Simulation summary

r2SCAN+rVV10 predicts that the reaction Al(iBu)3 → C12H26Al* + H* (by C-H scission; Al(iBu)3 = triisobutylaluminium) at a full inhibitor layer of aniline (bound by aniline → C6H6N* + ½ H2; 5.4 per nm²) on bare copper(111) (A = 1.48 nm² per cell) (remark: a surface atom is drawn up, over an unknown barrier; an unconfirmed saddle) has a r‡(C–H) for the reacting atoms of 1.59 Å, a r‡(H–Cu) for the reacting atoms of 1.85 Å and a r‡(C–Cu) for the reacting atoms of 3.35 Å.

r2SCAN+rVV10 gives the reaction Ru(EtCp)2 → C14H17Ru* + H* (by C-H scission, on the surface's metal atoms; Ru(EtCp)2 = bis(ethylcyclopentadienyl)ruthenium) at a full inhibitor layer of aniline (bound by aniline → C6H6N* + ½ H2; 3.5 per nm²), less one molecule per cell, on (110) face of tungsten with a half monolayer of atomic oxygen adsorbed in threefold hollow positions (2×1 periodicity) (A = 1.70 nm² per cell) a r‡(C–H) for the reacting atoms of 1.56 Å, a r‡(H–W) for the reacting atoms of 1.85 Å and a r‡(C–W) for the reacting atoms of 2.42 Å.